DFT results

When Zn2SnO4 (P4122) with Ta on 12.5% of the Sn sites (1.5×10²¹ cm⁻³) (periodic array of neutral dopants, at the undoped r2SCAN lattice, no spin-orbit coupling) is calculated with r²SCAN (remark: the same calculation in HSE06 missed its lab check), the theoretical change in the band gap (undoped host with as many electrons in jellium) is -0.021 eV, the rise of the absorption edge (undoped host with as many electrons in jellium) is 1.362 eV, the optical effective mass (undoped host with as many electrons in jellium) is 0.469 m_e and the unscreened plasma energy (undoped host with as many electrons in jellium) is 2.13 eV.